Formula & Space group & System & Method & Remark & Result \\
\hline
Hf2PtAu & P21/m & (010) surface, 8.7 Å film & DFT-PBEsol & - & work function φ 4.26 eV \\
Ca2MnPd3As4 & P-4m2 & Zr substituting for Ca, 1 in 8 & DFT-r2SCAN & - & average DOS within approximately ±0.4 eV of the Fermi level 0.353 states/eV per atom; DOS spin polarization near E$_F$ 10.79 %; largest on-site spin moment 4.075 μB \\
ordered Mg$_{0.25}$Cd$_{0.5}$Hg$_{0.25}$S & I$\bar{4}$2m & silver-for-magnesium substitution ($\mathrm{Ag_{Mg}}$), 1 out of 4 & DFT-r2SCAN & - & lattice parameter a 5.797 Å; unit cell dimension c 11.82 Å; average bond length at the dopant site (4 nearest neighbors) 2.500 Å; relative change in volume per atom 0.101 % \\
AuAgIn$_4$ & P4/mmm & neutral silver vacancy ($\mathrm{V_{Ag}}$), 24-atom supercell, referenced to the pure elements & DFT-HSE06 & doubtful: it includes the strain energy of another functional's geometry & defect formation enthalpy ΔH$_f$ 0.54 eV \\
Hf$_6$MnZn$_5$ & Immm & - & SevenNet-l3i5 (machine-learned potential) & - & bulk modulus B 121 GPa \\
HfRu$_3$C & Pm$\bar{3}$m & boron-for-carbon substitution ($\mathrm{B_{C}}$), 1 out of 8 & DFT-r2SCAN & - & substitution energy E$_{sub}$ -0.81 eV \\
EuGa & C2/m & (001)-oriented surface, 10.5 Å thick & DFT-PBEsol & - & E$_{surf}$ 0.77 J/m² \\
Mg$_2$Sc$_3$Pd$_3$ & P6$_3$/mcm & neutral palladium on the scandium site ($\mathrm{Pd_{Sc}}$), 32-atom simulation cell & DFT-PBEsol & - & average DOS within approximately ±0.4 eV of the Fermi level 0.696 states/eV per atom \\
LaPdGeP & P4/nmm & neutral lanthanum vacancy ($\mathrm{V_{La}}$), 32-atom simulation cell & BLYP & - & average DOS within approximately ±0.4 eV of the Fermi level 0.519 states/eV per atom \\
ordered InP$_{0.25}$As$_{0.75}$ & Pmn2$_1$ & (100)-oriented surface, 4.3 Å thick & HISS & - & calculated minimum direct energy gap 2.561 eV \\
Zr3Cu4Al2 & C2/m & (001) surface, 14.1 Å film & DFT-PBEsol & - & E$_{surf}$ 1.56 J/m² \\
KHfO$_3$ & C2/c & (110)-oriented surface, 7.7 Å thick & DFT-HSE06 & - & electron affinity (EA) 0.91 eV \\